Simulation summary

formula, space group, system, theory, result, experimental value
Li2Au5, C2/m, -, PBEsol, a-axis lattice constant 9.477 angstrom; lattice parameter b 2.795 angstrom; c 8.626 angstrom; calculated density 14.59 g/cm3; ⟨dNN⟩ 2.737 angstrom; conventional unit-cell parameter β 95.83 °, -
cadmium(II) sulfide (CdS), "I-4m2, no. 119", with -0.5% equibiaxial strain applied parallel to (001), r2SCAN, calculated width of the largest electronic gap close to EF 1.461 eV; calculated highest occupied to lowest unoccupied eigenvalue gap 1.461 eV, unstrained CdS (P63mc): band gap 2.4 eV (bulk)
ScInAl2As4, P3m1, -, r2SCAN, calculated width of the largest electronic gap close to EF 0.879 eV; calculated highest occupied to lowest unoccupied eigenvalue gap 0.879 eV, -
β-gallium monoselenide, "P63/mmc, no. 194", "nanosheet, 1 ML", PBEsol+D3(BJ)+SOC, valence band maximum below the vacuum level 5.84 eV, GaSe (phase not stated): ionisation energy 5.4 eV